According to r2SCAN+U, triclinic Li3Co2(PO4)(P2O7) (P1, No. 1) has a computed least direct gap of 3.34 eV. According to r2SCAN+U, cubic ordered BaZr0.5Ti0.5O3 (Fm-3m, No. 225) has a computed least direct gap of 2.92 eV. At the hybrid DFT (HSE06) level, NaGaSeS (Cc) shows a computed least direct gap of 3.27 eV. At the DFT (r2SCAN) level, rhombohedral Pr2NiSiO6 (R-3, No. 148) (remark: 4f levels left out) shows a computed least direct gap of 2.97 eV. At the r2SCAN+rVV10 level, hexagonal NpOF2 (P63mc, No. 186) shows a computed least direct gap of 1.14 eV. At the r2SCANh level, ilmenite-type cadmium metagermanate shows a computed least direct gap of 3.42 eV, a density of 6.91 g/cm³ and an energy above competing phases of 14 meV/atom. Experiment gives CdGeO3 (diopside type, C2/c) a density of 5.7 g/cm³ (direct density measurement). According to r2SCAN+U, orthorhombic trimanganese tetraoxide (Mn3O4) (Pbcm, No. 57) has a computed least direct gap of 1.31 eV. According to DFT (r2SCAN), orthorhombic LiGaB2O5 (Pna21, No. 33) has a computed least direct gap of 5.55 eV. At the hybrid DFT (HSE06) level, K2NaBiF6 (Fm-3m) shows a computed least direct gap of 6.34 eV. According to HSEsol, orthorhombic TlBaAsO4 (P212121, No. 19) has a computed least direct gap of 4.99 eV and a density of 6.72 g/cm³. At the hybrid DFT (HSE06) level, trigonal LiLuTe2 (P-3m1, No. 164) shows a computed least direct gap of 2.75 eV, a density of 6.56 g/cm³ and an energy above competing phases of -42 meV/atom. At the hybrid DFT (HSE06) level, monoclinic Li2Ag4O3 (C2/m, No. 12) shows a computed least direct gap of 2.10 eV. At the r2SCAN+U level, MnV3O6 (P1) shows a computed least direct gap of 0.70 eV. According to HSE06+D3, trigonal bismuth oxyselenide (Bi2O2Se) (P-3m1, No. 164) has a computed least direct gap of 2.62 eV, a density of 9.46 g/cm³ and an energy above competing phases of 92 meV/atom. At the hybrid DFT (HSE06) level, cubic Tl2AgAlF6 (Fm-3m, No. 225) shows a computed least direct gap of 4.91 eV. According to hybrid DFT (HSE06), rhombohedral MgVS2 (R-3m, No. 166) has a computed least direct gap of 3.15 eV and a density of 3.42 g/cm³. According to hybrid DFT (HSE06), RbLiHfF6 (Cmcm) has a computed least direct gap of 9.43 eV. At the hybrid DFT (HSE06) level, monoclinic CsSb2 (C2/m, No. 12) shows a computed least direct gap of 1.26 eV. According to hybrid DFT (HSE06), half-Heusler LiBeAs has a computed least direct gap of 3.43 eV, a density of 3.54 g/cm³ and an energy above competing phases of 74 meV/atom. When LiBeAs (ZrSiS type, P4/nmm) is measured, the density is 3.41 g/cm³ (single crystal). At the hybrid DFT (HSE06) level, monoclinic ordered CsIn0.5Ga0.5Se2 (C2/m, No. 12) shows a computed least direct gap of 2.04 eV. At the hybrid DFT (HSE06) level, tetragonal lithium metaphosphate (LiPO3) (I-42d, No. 122) shows a computed least direct gap of 7.98 eV, a density of 2.48 g/cm³ and an energy above competing phases of 37 meV/atom. When LiPO3 (phase not stated) is measured, the density is 2.461 g/cm³. According to optB86b-vdW, monoclinic Li4PdSe2S (C2/m, No. 12) has a computed least direct gap of 1.00 eV. At the hybrid DFT (HSE06) level, thortveitite-type In2Ge2O7 (C2/m) shows a computed least direct gap of 3.86 eV. Experimentally, it has a band gap of 4.43 eV. At the hybrid DFT (HSE06) level, Sr4GeAs4 (P-43n) shows a computed least direct gap of 1.42 eV. At the DFT (PBE) level, tetragonal lithium beryllium phosphate (LiBePO4) (I-4, No. 82) shows a computed least direct gap of 6.93 eV. According to hybrid DFT (HSE06), trigonal Ca2ThBr6 (P3m1, No. 156) has a computed least direct gap of 1.30 eV. At the HSEsol level, orthorhombic ordered Mg0.5Zn0.5Te (Pmc21, No. 26) shows a computed least direct gap of 2.51 eV, a density of 4.69 g/cm³ and an energy above competing phases of 17 meV/atom. At the hybrid DFT (HSE06) level, rhombohedral CaBi2S4 (R-3m, No. 166) shows a computed least direct gap of 2.04 eV. According to DFT (r2SCAN), InTaN2 (I-42d) has a computed least direct gap of 1.50 eV. At the hybrid DFT (HSE06) level, NaCd2InS4 (Cm) shows a computed least direct gap of 2.27 eV. At the DFT (r2SCAN) level, CsRbNb2O6 (P-1) shows a computed least direct gap of 3.92 eV. According to r2SCAN+U, orthorhombic ZnCo(SeO3)2 (Pnn2, No. 34) has a computed least direct gap of 3.54 eV.